[PBE] Hf3Zr2S5Te5 [P3m1], iodine replacing tellurium (site 3 of 5), 20% I-doped: electronic density of states near the Fermi level (within about 0.4 eV) = 0.343 states/eV per atom
[PBEsol] NbWO4(010) [Cmmm], 14.1 Å thick film: surface energy γ = 1.19 J m-2
[PW91] ordered TiSi0.5Ge0.5 [C2/m]: electronic density of states near the Fermi level (within about 0.4 eV) = 0.651 states/eV per atom
[rev-vdW-DF2] PbBr2 (plumbous bromide) [Pnma], nanosheet, layer count 2 (remark: doubtful): harmonic mean of the directional hole effective masses = 1.311 m_0
[PBE] PtPdCu2 [C2/m]: ΔEf = -0.13 eV/atom
[GFN1-xTB (tight binding)] ordered Bi2Te0.5Se2.5 [R3m]: cell volume per atom = 26.4 A^3/atom
[PBEsol] ordered Zr0.5Ti0.5Si(100) [Pmn2_1], 7.4 Å thick film: surface energy γ = 2.08 J m-2
[PBEsol] LiB2C4 [Amm2]: cell volume per atom = 9.2 A^3/atom
[WC] LiCl (lithium chloride) [R-3m], cadmium replacing lithium, +1% biaxial strain in the (111) plane, 1/16 doping (remark: doubtful: it includes the strain energy of another functional's geometry): substitutional energy = 4.20 eV
[PET-OMat-S (machine-learned potential)] Ba3In2O5F2 [I4/mmm], cadmium replacing indium, site fraction 1/4: substitutional energy = 2.49 eV
[vdW-DF-cx] Bi2Sb2SeTe5 [Pm], nanosheet, 1-layer (remark: doubtful: it includes the strain energy of another functional's geometry): ΔEf = -0.13 eV/atom
[PBE] LuYIr6B3C [P-6m2]: cell volume per atom = 13.4 A^3/atom
[PBE+D3(BJ)] Sb2SSeI2 [Pmn21], neutral Sb-on-S antisite, 24-atom cell: total spin magnetic moment of the cell = 0.941 μ_B, highest spin moment of any atom = 0.127 μ_B
[r2SCAN] Ti3W3Al2C4 [P-3m1], hafnium replacing tungsten (3-fold site), 16.7% Hf-doped: electronic density of states near the Fermi level (within about 0.4 eV) = 0.365 states/eV per atom
[PBEsol] cubic perovskite barium lithium hydride, neutral missing hydrogen atom, supercell of 40 atoms: total spin magnetic moment of the cell = 1 μ_B, highest spin moment of any atom = 0.022 μ_B
[PBE+D3(BJ)] InBiSb6Te12 [Pm]: mean nearest-neighbour (NN) distance of bismuth for a coordination number of 6 = 3.119 angstrom, mean nearest-neighbour (NN) distance of indium for a coordination number of 6 = 3.033 angstrom
[PBE0@PBE] HfSSe [P3m1], nanosheet, layer count 2 (remark: doubtful: the k-mesh, or the interpolation on it, may be too coarse): calculated minimum direct band gap = 3.214 eV
[PW91] PdSn, film with its surfaces parallel to the (100) planes, about 9 Å thick, with bismuth in place of the outermost tin: electronic density of states near the Fermi level (within about 0.2 eV) = 0.544 states/eV per atom
[PBEsol] Cu2Zn [Cmcm], (001) surface, 3.7 Å film: WF = 4.45 eV
[PBE] NbW3 [Cmmm], (010) surface, 6.7 Å film (remark: doubtful: it includes the strain energy of another functional's geometry): surface energy γ = 3.15 J m-2
[PBEsol] LiLaBi2 [P4/nmm], (100) surface, 9.1 Å film: electronic density of states near the Fermi level (within about 0.2 eV) = 0.446 states/eV per atom
[PBE] ordered In0.75Ga0.25N [P-43m]: isotropic shear modulus μ (Hill approximation) = 60.47 GPa, E_VRH = 157.3 GPa, InN–GaN mixing energy (F-43m endmembers as reference) = 30.71 meV per atom, Voigt-Reuss-Hill Poisson ratio ν_VRH = 0.301, empirically predicted hardness HV = 9.131 GPa, aggregate compressional wave velocity VP = 5.694 km/s
[PBE] PdAu2 [Cmcm], (001) surface, 10.3 Å film: calculated E_gap = 0.00 eV
[PBEsol] NiCu2 [Immm], (100) surface, 3.7 Å film: electronic density of states near the Fermi level (within about 0.2 eV) = 0.700 states/eV per atom, spin polarisation of the electronic states near the Fermi level = -38.33 %, highest spin moment of any atom = 0.539 μ_B